formula & case & functional & remark & result \\
\hline
oxygen interstitial near the heterointerface of an amorphous Al$_2$O$_3$ film on amorphous SiO$_2$ & d = 5.5 Å from interface 2 into a-Al$_2$O$_3$, bonding: 1 O (q = +2), 2 Al (q = -2) & HISS & one site in one model; the glass itself may hold the carrier; includes a wider rearrangement of the stack; not converged with the cell's size; an unsure charge correction; the same calculation in HSE06 missed its lab check & +2/+1 trap level above the valence band edge of amorphous Al$_2$O$_3$ 0.78 eV \\
hydrogen interstitial near the heterointerface of an amorphous ZrO$_2$ film on amorphous Al$_2$O$_3$ & d = 0.3 Å from interface 2 into a-Al$_2$O$_3$, bonding: 1 O (q = +1), 2 Zr (q = -1) & DFT-HSE06 & one site in one model; a metastable level; the H stays a proton, with its electrons on the stack's own atoms; this method missed its lab check & 0/-1 trap level above the valence band edge of amorphous Al$_2$O$_3$ 2.03 eV; (0/-1) charge transition level below the CBM of amorphous Al$_2$O$_3$ 3.41 eV \\
V_C near the interface of Al$_2$O$_3$ on the 4H polytype of SiC, (0001) face & in 4H-SiC at a depth of 1.4 Å from its Si-face (0001) interface with Al$_2$O$_3$ (no. 1), 4 Si in the site's first shell & DFT-HSE06 & one site in one model; a metastable level; this method missed its lab check & -1/-2 trap level above the valence band edge of amorphous Al$_2$O$_3$ 4.31 eV; (-1/-2) charge transition level below the CBM of amorphous Al$_2$O$_3$ 1.13 eV \\